orthorhombic Ga<sub>3</sub>AlPBi<sub>2</sub>As in Pmm2
functional: r2SCAN+rVV10
remark: doubtful: it includes the strain energy of another functional's geometry
formation energy referenced to the Pmm2 phases of Ga<sub>3</sub>AlPAs<sub>3</sub> and Ga<sub>3</sub>AlPBi<sub>3</sub>: 57.59 meV per atom